First-principles data

formula & space group & system & method & remark & result \\
\hline
Ga2SeS & Pmn21 & - & PBE & - & mass density 4.077 g cm⁻³; mean nearest-neighbour (NN) spacing 2.383 Å; unit cell dimension a 3.795 Å; lattice parameter b 5.789 Å; c-axis lattice parameter 9.286 Å; mean bond length between the Ga site and its 4 nearest neighbours 2.438 Å \\
CGe & - & free-standing 2D crystal & GFN1-xTB (tight binding) & without LO-TO splitting & highest-frequency Γ mode without LO–TO splitting 803 cm^-1 \\